First-principles data

DFT-PBEsol run on GaAlBAs3 (#44), neutral vacant Ga site (Va_Ga), 54-atom host supercell, chemical potentials taken from the elemental phases (remark: doubtful) finished: formation energy = 1.99 eV
r2SCAN+rVV10 run on V3FeGaSe8 (R3m), neutral Fe-on-V antisite, 26-atom cell, from the pure elements (remark: doubtful: it includes the strain energy of another functional's geometry) finished: formation energy = 1.64 eV
MS-B86bl run on Hf6Ir5Rh (#2), neutral vacant Ir site (Va_Ir) (next to 7 Hf and 4 Ir), 24-atom host supercell, chemical potentials taken from the elemental phases (remark: doubtful: it includes the strain energy of another functional's geometry) finished: formation energy = 2.44 eV
PET-OMat-S (machine-learned potential) run on V2MoSi (Ama2), neutral Mo vacancy, 32-atom cell, from the pure elements finished: formation energy = 2.71 eV
DFT-HSE06 run on TlIO4 (#88), neutral vacant Tl site (Va_Tl), 24-atom host supercell, chemical potentials taken from the elemental phases (remark: doubtful: it includes the strain energy of another functional's geometry) finished: formation energy = 4.05 eV
SevenNet-0 (machine-learned potential) run on CdZn7S6Se2 (P1), neutral Zn vacancy (site 5 of 7), 32-atom cell, from the pure elements finished: formation energy = 2.51 eV
PET-OMat-S (machine-learned potential) run on Sc6InGa5 (#71), neutral Sc on the Ga site (Sc_Ga) (site 2 of 3), 24-atom host supercell, chemical potentials taken from the elemental phases finished: formation energy = 0.62 eV
N12 run on In2AlBSb4 (P1), neutral In-on-Al antisite, 32-atom cell, from the pure elements (remark: doubtful: it includes the strain energy of another functional's geometry) finished: formation energy = -0.26 eV
r2SCAN+D3(BJ) run on Mg3Zn8Al (Cm), neutral Al-on-Mg antisite (next to 1 Al, 3 Mg and 12 Zn), 36-atom cell, from the pure elements finished: formation energy = 0.79 eV
PET-OMat-S (machine-learned potential) run on Hf2NbTe2 (#139), neutral Te on the Hf site (Te_Hf), 25-atom host supercell, chemical potentials taken from the elemental phases (remark: doubtful: it includes the strain energy of another functional's geometry) finished: formation energy = 1.11 eV
DFT-r2SCAN run on InGa2P2Sb (#8), neutral vacant P site (Va_P) (next to 3 Ga and 1 In), 36-atom host supercell, chemical potentials taken from the elemental phases (remark: doubtful) finished: formation energy = 2.95 eV
PET-OMAD-S (machine-learned potential) run on Ba2ScPbO6 (Fm-3m), neutral Sc vacancy, 40-atom cell, from the pure elements finished: formation energy = 14.00 eV
DFT-PBEsol run on Sr6NbO8 (#225), neutral vacant O site (Va_O) (6-fold site), 30-atom host supercell, chemical potentials taken from the elemental phases finished: formation energy = 6.69 eV
PET-OMAD-S (machine-learned potential) run on TiTe (P4/nmm), neutral Ti interstitial, 32-atom cell, Te-rich (remark: doubtful: it includes the strain energy of another functional's geometry) finished: formation energy = 3.10 eV
r2SCAN+D3(BJ) run on Pd13Cu3 (#38), neutral C interstitial (C_i), 32-atom supercell, Pd-rich conditions finished: formation energy = 0.50 eV
DFT-PBEsol run on TaCu3Zn2 (P4/mmm), neutral Ta vacancy, 24-atom cell, from the pure elements (remark: doubtful) finished: formation energy = 2.59 eV
r2SCAN+D3(BJ) run on HfPt3Se5Te3 (#156), neutral vacant Pt site (Va_Pt) (site 3 of 3), 36-atom host supercell, chemical potentials taken from the elemental phases finished: formation energy = 2.80 eV
DFT-PBEsol run on Mg2VRh5B2 (#127), neutral vacant Rh site (Va_Rh) (14-fold site), 40-atom host supercell, chemical potentials taken from the elemental phases (remark: doubtful: a label or description may not fit the structure that was computed) finished: formation energy = 2.82 eV
MS0 run on Pb4Sn3S7 (#8), neutral Sn on the Pb site (Sn_Pb) (site 3 of 4), 42-atom host supercell, chemical potentials taken from the elemental phases (remark: doubtful: it includes the strain energy of another functional's geometry) finished: formation energy = 0.36 eV
rVV10 run on NbMoSe4 (#160), neutral Nb interstitial (Nb_i), 24-atom host supercell, chemical potentials taken from the elemental phases finished: formation energy = 0.77 eV
DFT-r2SCAN run on MgLa2Ni4Sb3 (#115), neutral Mg on the Sb site (Mg_Sb) (5-fold site), 30-atom host supercell, chemical potentials taken from the elemental phases finished: formation energy = 2.31 eV
PET-OMat-S (machine-learned potential) run on SrAu3Sn2 (#2), neutral vacant Sn site (Va_Sn) (7-fold site), 24-atom host supercell, chemical potentials taken from the elemental phases finished: formation energy = 1.07 eV
DFT-r2SCAN run on Zr2ZnN (#194), neutral vacant Zr site (Va_Zr), 32-atom host supercell, chemical potentials taken from the elemental phases finished: formation energy = 3.48 eV
r2SCAN+SOC run on Sc4RhPt2Pd (#166), neutral Pt on the Pd site (Pt_Pd), 32-atom host supercell, chemical potentials taken from the elemental phases finished: formation energy = -0.56 eV
vdW-DF-cx run on La2Ir4Sn3Ge (#115), neutral vacant Sn site (Va_Sn) (4-fold site), 30-atom host supercell, chemical potentials taken from the elemental phases (remark: doubtful: it includes the strain energy of another functional's geometry) finished: formation energy = 0.44 eV
SevenNet-l3i5 (machine-learned potential) run on La4Ni3Sb8 (#115), neutral vacant Sb site (Va_Sb) (site 3 of 4), 30-atom host supercell, chemical potentials taken from the elemental phases finished: formation energy = 1.96 eV
PET-OMat-S (machine-learned potential) run on Fe4Pt3Pd (#123), neutral Pt on the Fe site (Pt_Fe), 32-atom host supercell, chemical potentials taken from the elemental phases finished: formation energy = 0.06 eV
r2SCAN+SOC run on ordered Ga0.25Al0.75Sb (#9), neutral vacant Al site (Va_Al) (site 3 of 3), 32-atom host supercell, chemical potentials taken from the elemental phases (remark: doubtful: it includes the strain energy of another functional's geometry) finished: formation energy = 2.87 eV
DFT-PBEsol run on Sr2Zn2Sb2O (#194), neutral vacant Sr site (Va_Sr) (3-fold site), 42-atom host supercell, chemical potentials taken from the elemental phases finished: formation energy = 4.58 eV
DFT (LDA) run on Zr2NiSi3 (Fmmm), neutral Si vacancy (site 2 of 2), 24-atom cell, from the pure elements (remark: doubtful: it includes the strain energy of another functional's geometry) finished: formation energy = 2.36 eV
r2SCAN+rVV10 run on CaMg2S3 (#71), neutral vacant Mg site (Va_Mg), 30-atom host supercell, chemical potentials taken from the elemental phases finished: formation energy = 6.17 eV
vdW-DF-cx run on Fe4RhPt (#216), neutral vacant Rh site (Va_Rh), 24-atom host supercell, chemical potentials taken from the elemental phases (remark: doubtful: it includes the strain energy of another functional's geometry) finished: formation energy = 2.79 eV